DFT results

Crystal  Symmetry  Method  Formation energy [eV/atom]
HfZrN₂O  I4mm, #107  PBEsol  -2.27
Ca₄PBiBr₂  P2/m, #10  HSE06  -1.54
Ag₂CuGaF₆  C2/m, #12  r2SCAN  -1.88
CaSn₃PbS₅  Imm2, #44  r2SCAN  -0.87